DFT results

Formula  Case  Functional  Remark  Isotropic C-13 hyperfine coupling of the atom with the largest spin density, charge state -1 [MHz]
interstitial C near the SiO2/4H-SiC interfaces on both polar faces  2.2 Å into amorphous SiO2 from interface 2 (C face, (000-1), of 4H-SiC), bonded to 2 O + 1 Si at charge +2 and to 1 O + 2 Si at charge -2  DFT-HSE06  one site in one model; this method missed its lab check  132.0